First-principles data

Within DFT (r2SCAN), Mn$_2$GaS$_4$ (space group Fd-3m, no. 227) (remark: not the ground state) is found to have a net spin moment of 1.28 μB per atom.
B5AlN4As2 (space group R3) was studied in DFT-LDA, where its CBM effective mass equals 0.92 m_0.
Cs2AuAs (space group Cmcm) was studied in SevenNet-0 (machine-learned potential), where its formation energy from the elements equals -0.53 eV/atom.
Within r2SCAN+rVV10, Sc4SSeTe4 (space group Cm) (remark: doubtful) is found to have a CBM effective mass of 0.59 m_0.
CdGaPSe (space group R3m) was studied in DFT-LDA (remark: doubtful: it includes the strain energy of another functional's geometry), where its formation energy from the elements equals -0.40 eV/atom.
CoPdHf$_3$Si$_4$ (space group Cm, no. 8) was studied in DFT (PBEsol), where its electronic density of states near the Fermi level (within about 0.2 eV) equals 0.487 states/eV per atom.
MoF6 (space group Im-3m) (at 6 GPa) was studied in MN15-L (remark: doubtful), where its CBM effective mass equals 4.08 m_0.
Within HSE12s, TlPbSbBr6 (space group P312) is found to have a computed minimum direct energy gap of 2.872 eV and a directionally averaged hole effective mass (harmonic mean) of 0.702 m_0.
Within PET-MAD-S 1.6 (machine-learned potential), NbRu4Al3 (space group I41/amd) is found to have a modulus of rigidity (Hill average) of 114.8 GPa, an aggregate Young's modulus Y (VRH) of 290.0 GPa, a frequency of the highest optical mode at Γ in the computed cell of 360.3 cm⁻¹, an E − E(P4/mmm ordering) of -1.625 meV/atom, a Poisson's ratio ν$_H$ in the Hill approximation of 0.263 and a polycrystalline longitudinal sound velocity of 6.438 km s⁻¹.
Within optB88-vdW, MnGa$_2$ (space group P4/mmm, no. 123) is found to have a net spin moment of 0.48 μB per atom.
CaAu$_4$Pt$_2$ (space group I4/mmm, no. 139) was studied in DFT (r2SCAN), where its V/N equals 18.6 Å^3/atom.
Zr$_2$I$_5$F (space group Amm2, no. 38) was studied in DFT-LDA, where its V/N equals 34.5 Å^3/atom.
Within SevenNet-l3i5 (machine-learned potential), MgBe$_2$Zn$_2$S$_5$ (space group R3m, no. 160) (ε$_{biax}$ = -1% in the (10-10) plane) is found to have a V/N of 18.2 Å^3/atom.
SrMnNiGe$_2$ (space group F222, no. 22) (ordered, space group F222) was studied in hybrid DFT (HSE06), where its electronic density of states near the Fermi level (within about 0.4 eV) equals 0.237 states/eV per atom, its spin polarization P close to the Fermi level equals 55.58 % and its maximum local spin moment equals 4.140 Bohr magnetons.
SrLa$_2$TiO$_6$ (space group R-3, no. 148) was studied in hybrid DFT (HSE06), where its crystal density equals 5.765 g/cm^3, its average distance from each atom to its closest neighbor equals 2.101 Å, its cell parameter a equals 6.025 Å, its unit-cell parameter c equals 14.00 Å and its mean bond length between the Ti site and its 6 nearest neighbours equals 1.976 Å.
La$_4$Al$_3$Cd (space group C2/m, no. 12) was studied in DFT (PBEsol), where its formation energy from the elements equals -0.38 eV/atom.